First-principles data

B1WC run on monoclinic NbOClBr2 (space group C2, monoclinic), -2.4% uniaxial strain along [100] finished: calculated band-gap energy = 3.14 eV
GFN1-xTB (tight binding) run on orthorhombic Be2TeSe (space group Cmmm, orthorhombic) finished: compression modulus = 80 GPa
PET-OMAD-S (machine-learned potential) run on CuAu-ordered GaAlN2 (space group P-4m2), +2.25% shear strain between [100] and [001] finished: strain energy = 2.564 meV per atom, tangential stress = 3.342 GPa
HSE run on monoclinic Ag3Mg2BiO6 (space group C2/m, monoclinic) finished: formation energy = -1.24 eV/atom
SCAN run on tetragonal BeAg2SnS4 (space group I-42m, tetragonal) (remark: doubtful: it includes the strain energy of another functional's geometry) finished: formation energy = -0.52 eV/atom
HSE run on InGa3PAs3 (space group R3m) finished: calculated band-gap energy = 0.88 eV
PET-OMat-S (machine-learned potential) run on MoTi5N6 (space group P4/mmm) (remark: without LO-TO splitting) finished: highest optical phonon frequency at Γ = 566 1/cm
r2SCAN+rVV10 run on orthorhombic NaAcPb2Se2S2 (space group Imm2, orthorhombic) finished: formation energy = -1.40 eV/atom
HSE run on cubic Ba2RhVO6 (space group Fm-3m, cubic) finished: min. optical phonon freq. at Γ (imag. as negative) = 134.0 1/cm
sX-LDA run on tetragonal SrPb2Bi (space group P4/mmm, tetragonal) finished: calculated band-gap energy = 0.00 eV
LDA (VWN) run on tetragonal B4P2BiSb (space group P-4m2, tetragonal) (remark: doubtful: the gap is so narrow that the bands may be crossed or inverted) finished: calculated direct band gap = 0.345 eV
r²SCAN run on tetragonal CaCd2As2 (space group I4/mmm, tetragonal) finished: crystallographic density Dx = 5.731 g cm⁻³, nearest-neighbor distance averaged over all atoms = 2.904 Å, a-axis lattice constant = 4.188 Å, lattice parameter c = 13.70 Å, ⟨d⟩ from the Cd site to its 8 NNs = 2.876 Å [experiment: CaCd2As2 (CaAl2Si2 type, P-3m1): density 5.74 g/cm³ (X-ray density, X-ray diffraction)]